Computed values

orthorhombic SrZrO₃ [Pnma] | DFT-r2SCAN | total magnetic moment per atom 0.00 μB per atom
PbCl₄ [C2/c] | r2SCAN+rVV10 | total magnetic moment per atom 0.00 μB per atom
La₄In₄TeI [P6̄m2] | r2SCAN+rVV10 | total magnetic moment per atom 0.00 μB per atom
GaAlN2 [P3m1] | r2SCAN+rVV10 | total magnetic moment per atom 0.00 μB per atom
K2Na(IO3)3 [P3c1] | DFT-r2SCAN | total magnetic moment per atom 0.00 μB per atom
KInIBr₃ [Cc] | r2SCAN+rVV10 | total magnetic moment per atom 0.00 μB per atom
WO₃ [P6₃/m] | DFT-r2SCAN | total magnetic moment per atom 0.00 μB per atom
CaMgTi₂O₆ [R3̄] | DFT-r2SCAN | total magnetic moment per atom 0.00 μB per atom
Ho2MgTiO6 [P21/m] | DFT-PBEsol (remark: 4f moments left out) | total magnetic moment per atom 0.00 μB per atom
PbYBiSe₄ [P2/m] | r2SCAN+rVV10 | total magnetic moment per atom 0.00 μB per atom
YBeBr [P3̄m1] | DFT-PBE | total magnetic moment per atom 0.00 μB per atom
Ni₃PS₄ [C2] | DFT-r2SCAN | total magnetic moment per atom 0.00 μB per atom
Zr₃Te₄ [P2/m] | r2SCAN+D4 | total magnetic moment per atom 0.00 μB per atom
VGaAl2 [I-4m2] | DFT-r2SCAN | total magnetic moment per atom 0.00 μB per atom
ordered IrTe₁.₇₅Se₀.₂₅ [P3m1] | r2SCAN+rVV10 | total magnetic moment per atom 0.00 μB per atom
Tl2MgCl2 [R-3m] | rev-vdW-DF2 | total magnetic moment per atom 0.00 μB per atom
AlO(OH) [Cmc2₁] | r2SCAN+rVV10 | total magnetic moment per atom 0.00 μB per atom
SrGa₂O₄ [P6₃22] | DFT-HSE06 | total magnetic moment per atom 0.00 μB per atom
Ti₂CO [P6₃/mmc] | DFT-r2SCAN | total magnetic moment per atom 0.00 μB per atom
ZrIBr [P2₁/m] | r2SCAN+rVV10 | total magnetic moment per atom 0.00 μB per atom
MgPdSn [P4/nmm] | DFT-r2SCAN | total magnetic moment per atom 0.00 μB per atom
HgGa2Se2 [P-6m2] | r2SCAN+rVV10 | total magnetic moment per atom 0.00 μB per atom
TeIBr [P2₁/m] | optB86b-vdW | total magnetic moment per atom 0.00 μB per atom
Zr(BO₃)F [Pmma] | DFT-HSE06 | total magnetic moment per atom 0.00 μB per atom
PbAu₂(CN)₄ [I4/mmm] | r2SCAN+rVV10 | total magnetic moment per atom 0.00 μB per atom
PbCd₂I₃Cl₃ [R3] | r2SCAN+rVV10 | total magnetic moment per atom 0.00 μB per atom
CoCu2Ga4 [P4/mmm] | DFT (LDA) | total magnetic moment per atom 0.00 μB per atom
CoNbTe₂ [Cmce] | DFT-PBE | total magnetic moment per atom 0.00 μB per atom
Sr₂AgO₂I₂ [I4/mmm] | r2SCAN+rVV10 | total magnetic moment per atom 0.00 μB per atom
Al2GeS4 [P-3m1] | r2SCAN+rVV10 | total magnetic moment per atom 0.00 μB per atom
Sr6Ni2ZnGe [Pmm2] | DFT-r2SCAN | total magnetic moment per atom 0.05 μB per atom
ZnPd(CN)₄ [P4₂/mcm] | DFT-r2SCAN | total magnetic moment per atom 0.00 μB per atom